compound; space group; case; functional; remark; isotropic ¹³C hyperfine coupling a [MHz]; axial ¹³C hyperfine coupling b (A∥ = a + 2b) [MHz]; net spin on the atom (in its Voronoi cell) [electrons]
4H-carborundum; P63mc; zinc replacing silicon, 4H polytype, charge -1, spin 1/2, on the hexagonal site of Si, about Cs symmetry, nucleus: C with 3 Si at 1.85 to 1.86 Å and 1 Zn at 2.17 Å, with the most spin; PBEsol on HSE06 geometries; a mean over unlike nuclei or directions; 31.4; 32.5; 0.348